compound & symmetry & system & method & remark & result \\
\hline
tetragonal Zn$_2$GeSiP$_4$ & I$\bar{4}$, no. 82 & holes in the valence band & HSE06 + spin-orbit coupling & - & thermopower S with 1e+18 carriers/cm³ at 600 K 628 μV K⁻¹; thermopower S with 1e+19 carriers/cm³ at 600 K 431 μV K⁻¹; thermopower S with 1e+20 carriers/cm³ at 600 K 244 μV K⁻¹; thermopower S with 1e+21 carriers/cm³ at 600 K 90 μV K⁻¹ \\
hexagonal MoSeS & P$\bar{6}$m2, no. 187 & holes in the valence band & HSE06 + spin-orbit coupling & - & thermopower S with 1e+18 carriers/cm³ at 600 K 619 μV K⁻¹; thermopower S with 1e+19 carriers/cm³ at 600 K 422 μV K⁻¹; thermopower S with 1e+20 carriers/cm³ at 600 K 228 μV K⁻¹; thermopower S with 1e+21 carriers/cm³ at 600 K 78 μV K⁻¹ \\
triclinic NaC$_3$H$_2$O$_3$N$_3$·H$_2$O & P$\bar{1}$, no. 2 & free carriers (electrons) & r2SCAN + spin-orbit coupling & The electrons are so heavy that they may hop rather than move in bands, which the calculation assumes & thermopower S with 1e+18 carriers/cm³ at 600 K -741 μV K⁻¹; thermopower S with 1e+19 carriers/cm³ at 600 K -542 μV K⁻¹; thermopower S with 1e+20 carriers/cm³ at 600 K -344 μV K⁻¹; thermopower S with 1e+21 carriers/cm³ at 600 K -144 μV K⁻¹ \\
tetragonal Cd$_2$OS & I$\bar{4}$2d, no. 122 & free carriers (electrons) & HSE06 + spin-orbit coupling & - & thermopower S with 1e+18 carriers/cm³ at 600 K -348 μV K⁻¹; thermopower S with 1e+19 carriers/cm³ at 600 K -166 μV K⁻¹; thermopower S with 1e+20 carriers/cm³ at 600 K -52 μV K⁻¹ \\